First-principles data

crystal & space group & theory & remark & transverse wave speed c_T in a polycrystalline solid [km s⁻¹] & θ_D^el [K] \\
\hline
tetragonal CrWPt₁₀ & #139 & MACE-MPA-0 (machine-learned potential) & - & 1.881 & 253.9 \\
monoclinic CdZn₂SeTeS & #8 & HSE06 & - & 2.106 & 237.7 \\
monoclinic GeInF₅ & #15 & PBEsol & doubtful: it relaxed to a cell whose proportions differ from the given one's by over 8% & 1.803 & 235.9 \\
Pt2Mo-type MoNi₂ & - & r2SCAN & - & 3.193 & 464.9 \\
CaAlInO4 & P21/m & MACE-MPA-0 (machine-learned potential) & - & 2.684 & 380.3 \\
triclinic SrAgI₃Br₃ & #1 & PBEsol & - & 1.012 & 98.68 \\
orthorhombic CaIn₂Te₄ & #66 & PBEsol & - & 1.578 & 163.5 \\
triclinic Mg₂Zn₄Se₄STe & #1 & PET-MAD-S 1.6 (machine-learned potential) & - & 2.275 & 261.7 \\